Simulation summary

compound & case & method & remark & segregation energy from the same sort of site in bulk CoSi2 (negative if bound) (most stable site) [eV] \\
\hline
interstitial H at the Σ3 (112)[1-10] symmetric tilt grain boundary in fluorite CoSi2 & 0.96 solute atoms per nm² & RPBE & not checked against measurements & -0.43 \\